When wurtzite Al0.67Sc0.33N alloyed with B at 12.5% of the cation sites (stress-free, one quasi-random Al26Sc16B6N48 cell, single domain) is calculated with PBEsol (remark: not checked against measurements), the piezoelectric constant e33 is 2.58 C/m², the piezoelectric constant e31 is -0.77 C/m², the piezoelectric constant e15 is -0.24 C/m² and the piezoelectric constant e31,f of a clamped film is -2.76 C/m².
We ran r2SCAN-D4//ωB97X-D3(BJ) on the gas-phase reaction Si(CH3)3(N(CH3)2) + Si(NH2)4 → Si(CH3)3(NH2) + Si(NH2)3(N(CH3)2) (second reactant: a molecular model of an amino group; surface modeled: silicon nitride) (remark: not checked against measurements) and found that its reaction enthalpy at 298 K is 2.8 kJ/mol.
When Ge substituting for Nb in ζ-Nb2O5 is calculated with HSE06 (remark: a charge may not be stable; not checked against measurements), the emission width at 300 K (electron capture at charge 0) is 0.78 eV.
We ran ωB97M(2)//PBE0-D3(BJ) on the gas-phase reaction Ge(OEt)4 + HF → GeF(OEt)3 + EtOH (remark: not checked against measurements; the barrier from the reactants' complex may be much higher) and found that its activation enthalpy at 298 K (one step, from separated reactants) is 25.4 kJ/mol.
When H2 adsorbate on a clean NiSi(010) substrate, space group Pnma (No. 62, standard setting), b shortest (coverage 0.89 per nm², intact) is calculated with rev-vdW-DF2 (remark: not checked against measurements; may include a relaxation of the slab itself; the thin slab distorts; the surface is metastable, as it has a lower form), the adsorption energy (negative if bound) is -0.17 eV.
We ran r2SCAN on interstitial O at the Σ5 (310)[001] symmetric tilt grain boundary in CsCl-type RhAl (most stable site, one solute atom per 0.84 nm²) and found that its shortest O-Al distance from the solute is 1.79 Å, its Bader charge of the O solute is -1.74 e and its Voronoi volume of the O solute is 11.3 Å³.
We ran r2SCAN-D4//rev-vdW-DF2 on solid Si4O4Cl8 (SMILES Cl[Si]1(Cl)O[Si](Cl)(Cl)O[Si](Cl)(Cl)O[Si](Cl)(Cl)O1) (molecular crystal, space group P-1, 1 formula unit per primitive cell) (remark: the same calculation in rev-vdW-DF2 missed its lab check on differences between like compounds) and found that its static sublimation energy (no vibrations) is 104.9 kJ/mol, its sublimation enthalpy at 298 K is 100.2 kJ/mol and its D4 dispersion part of the static sublimation energy is 74.1 kJ/mol.
We ran HSE06 on an O vacancy (charge +1; the missing O was bonded to 3 In and 1 Ga; nearest metals Ga at 1.8 Å, In at 2.3 Å, In at 2.5 Å, In at 2.7 Å and Ga at 3.3 Å) in a-InGaZnO4 at a low density of 5.53 g/cm³ (remark: not checked against measurements; a learned potential made the glass) and found that its energy relative to the mean of the two neighbouring charge states (positive if this form is never stable) is 0.58 eV.
When an isolated pair of neutral Se and Bi atoms (lowest electronic state found, the interaction energy over the bare nuclei's repulsion) is calculated with scalar-relativistic r2SCAN (remark: not checked against measurements), the screening function (0.35 Å apart) is 0.0834, the screening function (0.4 Å apart) is 0.0659, the screening function (0.45 Å apart) is 0.0524, the screening function (0.5 Å apart) is 0.0415, the screening function (0.6 Å apart) is 0.0269 and the screening function (0.7 Å apart) is 0.0183.
We ran r2SCAN-D4//ωB97X-D3(BJ) on the fragmentation of gaseous SiH2(NH2)2 into SiH2(NH2) and NH2⁻ upon electron capture (remark: not checked against measurements) and found that its thermochemical threshold energy at 0 K is 3.71 eV.
We ran transition-state theory on rev-vdW-DF2//r2SCAN+rVV10 on the reaction O-HfCl2(OH)* + H2O → O-HfCl(OH)2* + HCl (co-reactant's ligand exchange; following O-H* + HfCl4 → O-HfCl3* + HCl and then O-HfCl3* + H2O → O-HfCl2(OH)* + HCl; the grafted Hf is bonded to one O and one OH of the surface) on α-cristobalite SiO2(101) with 4.9 single silanols per nm² (1.63 nm² cell) (remark: r2SCAN+rVV10 missed its lab check on barriers; the products lie above the transition state) and found that its log10 of the rate constant of crossing the barrier in s⁻¹ (from the adsorbed state, 300 °C) is 6.6 and its log10 of the rate constant of crossing the barrier in s⁻¹ (from the adsorbed state, 400 °C) is 7.7.
We ran LAK on r2SCAN geometries on an O atom (bonded to 1 In, 1 Ga and 2 Zn; 3.83 Å from the defect) at an O vacancy (charge 0; the missing O was bonded to 1 In, 2 Ga and 1 Zn; nearest metals Ga at 1.7 Å, Ga at 1.7 Å, Zn at 1.8 Å, In at 2.7 Å and Ga at 3.2 Å) in amorphous In-Ga-Zn-O (In:Ga:Zn = 1:3:6) (remark: such values missed their lab check; a learned potential made the glass) and found that its quadrupole coupling C_Q of ¹⁷O is -3.14 MHz.
When a surface Ti atom (bonded to 8 Si, and to Cl of the adsorbate; 0.1 Å above the adsorbate-free surface's top heavy atom) beside reacted Si2Cl6 (split into Cl2Si2 (on Si and Ti), 3 × Cl (on Ti) and Cl (on Si and Ti)) on bare C54-TiSi2(001) (coverage 0.64 per nm²) is calculated with RPBE ΔSCF on r2SCAN+rVV10 geometries (remark: its lab check passed, but had no case like this; the thin slab distorts; the surface is metastable, as it has a lower form; other products may be lower), the core-level Ti 2p3/2 binding-energy shift (relative to the substrate's own line) is 0.77 eV.
We ran r2SCAN on the Σ3 (112)[1-10] symmetric tilt grain boundary in bcc Mo (pulled along its normal at 0 K with the lateral lattice held, 20-site bicrystal 2.7 Å across at its narrowest with boundaries 13 Å apart, 450 eV cutoff, strain counted from the clean bicrystal's length, tension positive) and found that its normal stress (at 0% strain) is 0.3 GPa, its normal stress (at 3% strain) is 11.3 GPa, its normal stress (at 6% strain) is 20.0 GPa, its normal stress (at 9% strain) is 26.5 GPa, its normal stress (at 12% strain) is 31.6 GPa and its normal stress (at 15% strain) is 35.2 GPa.
When gaseous Cu2(C10H22N3)2 (C10H22N3 has SMILES CC(C)N=C([N-]C(C)C)NC(C)C) (from the crystal with space group C2/c, 2 formula units per primitive cell) is calculated with rev-vdW-DF2, the dipole moment is 1.59 D, the mean Cu-N bond length is 1.871 Å and the mean bridged Cu-Cu distance is 2.410 Å.
When the reactant complex of the gas-phase oxidative addition Ru(dmbd)(CO)2 + CH3OH → RuH(CH3O)(dmbd)(CO)2 (singlet; dmbd: 2,3-dimethylbutadiene) is calculated with PW6B95-D3(BJ)//ωB97X-D3(BJ) (remark: not checked against measurements), the enthalpy at 298 K relative to the separated reactants is -58.9 kJ/mol.
When a random distribution of interstitial oxygen in orthorhombic ZrSi2 (Cmcm) (2.9 per 100 lattice sites) is calculated with PBEsol, the density of states at the Fermi level is 0.25 states/(eV atom).
We ran r2SCAN+rVV10 on CF4 adsorbed on bare anatase TiO2(101) (coverage 0.86 per nm², intact) and found that its shortest bond from adsorbate F to surface Ti is 2.53 Å and its largest change in C-F bond length on adsorption is 0.030 Å.
We ran rev-vdW-DF2 on r2SCAN+rVV10 geometries on one O atom on free-standing graphene with a single C vacancy (remark: r2SCAN+rVV10 missed the one such barrier measured; the top is no saddle, but the path's highest minimum; partly strain, at r2SCAN+rVV10's lattice constant) and found that its energy relative to the free atom (at the transition state for passing through) is -7.89 eV, its energy relative to ½ O2 (at the transition state for passing through) is -4.83 eV and its energy relative to an adatom on the pristine sheet (at the transition state for passing through) is -5.71 eV.
When vanadium (V, which isn't a vacancy) on Hf's site in monoclinic HfO2 (P21/c) (net spin 1 μB at charge 0 and 2 μB at charge -1) is calculated with HISS (remark: the host also self-traps holes; such barriers missed their lab check, and real ones can be far lower), the Marcus capture barrier (hole capture at charge -1) is 0.37 eV.
We ran harmonic transition-state theory on optB88-vdW//rev-vdW-DF2 on the step in which adsorbed CH3CNC and adsorbed O react to give adsorbed CH2CNC and adsorbed OH on Rh(111) (remark: the same calculation in rev-vdW-DF2 missed its lab check on barriers) and found that its log10 of the forward rate constant in s⁻¹ (200 °C, per site at unit coverages) is 1.2, its log10 of the forward rate constant in s⁻¹ (300 °C, per site at unit coverages) is 3.1, its log10 of the forward rate constant in s⁻¹ (400 °C, per site at unit coverages) is 4.4 and its log10 of the backward rate constant in s⁻¹ (300 °C, per site at unit coverages) is 6.8.
When O interstitial in amorphous Ga-Zn-O (Ga:Zn = 5:1) (charge -1, with O bonded to Ga at 2.09 Å, Zn at 2.09 Å, Ga at 2.14 Å) is calculated with r2SCAN (remark: a learned potential made the glass), the Bader charge of that O is -0.88 e.
We ran rev-vdW-DF2 on the surface reaction CNH* → CN* + H* on the Ni-terminated δ-Ni2Si(100) surface (axes b < a < c) (remark: not checked against measurements) and found that its reaction energy (each species adsorbed separately) is -0.12 eV.
When isolated Sn atom on a suspended pristine InSe monolayer (at the transition state for passing through) is calculated with r2SCAN+rVV10, the distance from the sheet's mid-plane is 0.68 Å, the Bader charge of Sn is 0.21 e, the Hirshfeld moment of Sn is 0.00 μB, the net spin moment is 0 μB, the shortest Sn-Se distance is 2.55 Å and the shortest Sn-In distance is 2.81 Å.
When the aqueous equilibrium [Ga(H2O)6]³⁺ + C2H4O7P2⁴⁻ ⇌ [Ga(C2H5O7P2)(OH)(H2O)2]⁻ + 3 H2O (ligand, in any protonation state: 1-hydroxyethane-1,1-diphosphonate) is calculated with LC-ωPBE-D3(BJ)/SMD//B3LYP-D4 with no outer waters (remark: the same calculation in ωB97M-V/SMD missed its lab check; the method's mean absolute error on like measurements is 8.8 log units), the log10 of the binding constant at 25 °C is 53.7.
We ran r2SCAN on a Ga atom (bonded to 5 O; 2.96 Å from the defect) at an O vacancy holding one H (charge +1; as H on metal; the missing O was bonded to 3 Ga; nearest metals Ga at 1.8 Å, Ga at 1.9 Å, Ga at 2.4 Å, Ga at 3.3 Å and Ga at 3.6 Å) in Ga2O3 with an amorphous structure (remark: not checked against measurements; a learned potential made the glass; without the cell's charged background, about 0.2 eV higher per unit of positive charge; with the core hole its sign may differ) and found that its initial-state Ga 1s binding-energy shift (relative to its element's mean in the defect-free film) is -0.17 eV and its initial-state Ga 1s binding-energy shift (relative to the same atom without the defect) is 0.03 eV.
We ran r2SCAN on H interstitial in amorphous Ga-Zn-O (Ga:Zn = 1:1) (mean over sites) (remark: a learned potential made the glass; not checked against measurements; the RPA puts such levels lower in energy) and found that its transition level below conduction band (+1/-1, counting only the hydride at -1) is -0.56 eV.
We ran LAK on r2SCAN geometries on an In atom (bonded to 5 O; 3.33 Å from the defect) at an O vacancy holding one H (charge +1; as H on metal; the missing O was bonded to 2 Ga and 1 Zn; nearest metals Ga at 1.8 Å, Zn at 2.1 Å, Ga at 2.3 Å, Zn at 2.9 Å and In at 3.2 Å) in amorphous In-Ga-Zn-O (In:Ga:Zn = 2:1:2) (remark: such values missed their lab check, which had only other elements; a learned potential made the glass) and found that its quadrupole coupling C_Q of ¹¹⁵In is -168 MHz.
We ran r2SCAN+rVV10 on the reaction AsH2C(CH3)3(g) → AsHC(CH3)3* + H* (dissociative adsorption) at the two atoms of the upper terrace's last dimer (bare Si and bare Si) on clean Si(001)-2×1 with rebonded SB steps (4.73 nm² cell) (remark: not checked against measurements; a bare dimer is flat rather than buckled in some state; other bonds change too; the steps were kept buckled, though a level form with spins is lower in some methods) and found that its adsorption energy before reaction (negative if bound) is -1.64 eV.
When the reaction SiN(C(CH3)(NCH(CH3)2))(CH(CH3)2)* → iPr-amd* + Si* on Co/Si-terminated CoSi(100) (iPr-amd: N,N'-diisopropylacetamidinate) is calculated with RPBE//rev-vdW-DF2 (remark: no saddle, as the path falls straight to the products), the energy of the proposed path's top above the adsorbed reactant is 0.51 eV.
When the reaction MoH2Cp2(g) + 2/3 Si3H8(g) → MoSi2(s) + CpH(g) + 5/2 C2H2(g) + 19/6 H2(g) is calculated with ωB97M(2) with measured sublimation enthalpies and rev-vdW-DF2's formation energy of the solid (remark: the same calculation in ωB97M-V missed its lab check), the reaction enthalpy at 298 K is 2.93 eV.
We ran transition-state theory on rev-vdW-DF2//r2SCAN+rVV10 on tetrakis(dimethylamido)hafnium adsorbed on a full inhibitor layer of (dimethylamino)trimethylsilane (bound by SiMe3(NMe2) → SiC5H14N* + ½ H2; 1.9 per nm²) on clean Ru(0001) (1.57 nm² cell, gas at 10 Pa) (remark: not checked against measurements; with estimated vibrations) and found that its log10 of the equilibrium fractional coverage by the intact molecule, ignoring reactions (250 °C) is -10.5.